## Br1 H1 S1 Tl2 (#11)
RS-DDH results
theoretical minimum vertical band gap: 2.763 eV

## HgZn3S4 (Cm)
r²SCANh results
theoretical minimum vertical band gap: 2.212 eV